First-principles data

Compound, Space group, Case, Theory, Result
ScZnRhO₄, "Imma, No. 74", +0.75% biaxial strain in the (100) plane, GGA-PBEsol, atomic volume 11.3 Å3/atom
Ca₂La₄Sn₂PN, "I4/mmm, No. 139", -, WC, atomic volume 28.4 Å3/atom
KAlMo₂O₈, "P3̄m1, No. 164", -, PET-MAD-S 1.6 (machine-learned potential), atomic volume 15.7 Å3/atom
ordered Zr₀.₇₅Ti₀.₂₅S₂, "R3̄m, No. 166", -, rVV10, ΔEf -1.61 eV/atom